Computed values

* MoTaSe4, 2D form: DFT-PBE work function 4.86 eV